DFT results

Q: What does r2SCAN give for LiMnO2 [C2/c, #15]?
A: The volumetric mass density is 4.27 g/cm³, the decomposition energy (negative if stable) is 35 meV per atom and the cohesive energy E_c is 4.78 eV/atom.
In the lab, LiMnO2 (orthorhombic, Pmmn) shows a density of 4.2 g/cm³.